Computed values

Mo on Ru's site in amorphous Ru46W28N26, mean over sites | RPBE on r2SCAN geometries (remark: not checked against measurements; a learned potential made the glass; only 1 site gave a value; sites were chosen for an easy hop of the host's atom) | binding energy to a neighbouring Ru vacancy (positive if they attract): 0.07 eV | activation energy of the vacancy hop relative to Ru's own (barrier difference less binding): -0.70 eV
Mo_Ru in a-Ru₈₀P₂₀, average over sites | RPBE on r2SCAN geometries (remark: not checked against measurements; a learned potential made the glass; sites were chosen for an easy hop of the host's atom) | binding energy to a neighbouring Ru vacancy (positive if they attract): 0.05 eV | barrier to hop into a neighbouring Ru vacancy: 0.61 eV
Sn_Ru in a-Ru₃₇Ta₃₇N₂₆, average over sites | r²SCAN (remark: not checked against measurements; a learned potential made the glass; only 1 site gave a value; sites were chosen for an easy hop of the host's atom) | binding energy to a neighbouring Ru vacancy (positive if they attract): -0.36 eV
Mg_Ru in a-Ru₃₇Ta₃₇N₂₆, average over sites | RPBE on r2SCAN geometries (remark: not checked against measurements; a learned potential made the glass; only 1 site gave a value; sites were chosen for an easy hop of the host's atom) | binding energy to a neighbouring Ru vacancy (positive if they attract): 0.08 eV
Ag on Ru's site in amorphous Ru70Ta30, mean over sites | r²SCAN (remark: not checked against measurements; a learned potential made the glass; only 2 sites gave a value; sites were chosen for an easy hop of the host's atom) | binding energy to a neighbouring Ru vacancy (positive if they attract): 0.25 eV | barrier to hop into a neighbouring Ru vacancy: 0.14 eV
W on Ru's site in amorphous Ru70Ta30, mean over sites | PBEsol on r2SCAN geometries (remark: not checked against measurements; a learned potential made the glass; some hops don't start from their lowest state; sites were chosen for an easy hop of the host's atom) | binding energy to a neighbouring Ru vacancy (positive if they attract): 0.19 eV | barrier to hop into a neighbouring Ru vacancy: 0.28 eV
W_Ru in a-Ru₃₇Ta₃₇N₂₆, average over sites | r²SCAN (remark: not checked against measurements; a learned potential made the glass; only 2 sites gave a value; sites were chosen for an easy hop of the host's atom) | binding energy to a neighbouring Ru vacancy (positive if they attract): 0.20 eV | barrier to hop into a neighbouring Ru vacancy: 1.15 eV | activation energy of the vacancy hop relative to Ru's own (barrier difference less binding): -0.51 eV
Pd on Ru's site in amorphous Ru50Ta50, mean over sites | r²SCAN (remark: not checked against measurements; a learned potential made the glass; only 2 sites gave a value; sites were chosen for an easy hop of the host's atom) | binding energy to a neighbouring Ru vacancy (positive if they attract): 0.12 eV | barrier to hop into a neighbouring Ru vacancy: 0.56 eV
Ta_Ru in a-Ru₃₇Ta₃₇N₂₆, average over sites | RPBE on r2SCAN geometries (remark: not checked against measurements; a learned potential made the glass; some hops differ from the host atom's; only 2 sites gave a value; sites were chosen for an easy hop of the host's atom) | binding energy to a neighbouring Ru vacancy (positive if they attract): 0.21 eV
Ir_Ru in a-Ru₄₆W₂₈N₂₆, average over sites | r²SCAN (remark: not checked against measurements; a learned potential made the glass; only 2 sites gave a value; sites were chosen for an easy hop of the host's atom) | binding energy to a neighbouring Ru vacancy (positive if they attract): 0.01 eV
Ir_Ru in a-Ru₅₀Zr₅₀, average over sites | PBEsol on r2SCAN geometries (remark: not checked against measurements; a learned potential made the glass; sites were chosen for an easy hop of the host's atom) | binding energy to a neighbouring Ru vacancy (positive if they attract): 0.02 eV | barrier to hop into a neighbouring Ru vacancy: 1.12 eV
V substituting for Ru in amorphous Ru₅₀Ta₅₀, average over sites | RPBE on r2SCAN geometries (remark: not checked against measurements; a learned potential made the glass; only 1 site gave a value; sites were chosen for an easy hop of the host's atom) | binding energy to a neighbouring Ru vacancy (positive if they attract): -0.24 eV | barrier to hop into a neighbouring Ru vacancy: 0.84 eV